crystal  symmetry  functional  result
Cs8KYZr3As8  No. 5  an independent-particle absorption spectrum (r2SCAN, shifted to HSE06's gap)  threshold energy hν for an absorption coefficient of 1 per micron 1.54 eV; independent-particle birefringence Δn in the long-wavelength limit 0.472; polarization anisotropy of the absorption onset 0.50 eV; zero-frequency IPA refractive index n(0) 2.48; independent-particle electronic dielectric constant 6.14; photovoltaic efficiency limit for an absorber thickness of 100 nm 23.1 %
NaMo3Te3  P63/m  r2SCAN, from the optical spectrum  Drude plasma frequency 1.59 eV
Sr3Al2P4  No. 15  r2SCAN+rVV10  ΔH_f -1.19 eV atom⁻¹
ScPd2Ge  No. 225  r2SCAN  calculated density 8.58 g/cm³; energy relative to the most stable decomposition products 92 meV per atom; E_coh 4.81 eV atom⁻¹; DOS(E_F) 0.43 per eV per atom
BaW6Br3Cl11  No. 146  r2SCAN  calculated density 4.80 g/cm³; energy relative to the most stable decomposition products 13 meV per atom; E_coh 4.38 eV atom⁻¹
Sc2TaB6  P6/mmm  r2SCAN  bulk modulus 237 GPa
Y8CuP5S3  No. 194  r2SCAN  magnetization M 0.00 μB/atom
CsHgBSe3  Cmcm  HSEsol  volume 34.3 A^3/atom
WMoO4  No. 65  r2SCAN+U  calculated density 8.07 g/cm³; energy relative to the most stable decomposition products -51 meV per atom
Li2CdSiTe4  No. 82  r2SCAN  magnetization M 0.00 μB/atom
Ti8O5N3F8  P4/mmm  r2SCAN  spectral width of the transparent region above the lowest plasmon frequency 0.00 eV; hyperbolic bandwidth 0.37 eV; metric chroma (C*) 16; CIE L* 41; colour coordinate a* 14; CIELAB b* -7
Ca3Mg2Al4Si4P2  No. 12  revTPSS  calculated density 2.36 g/cm³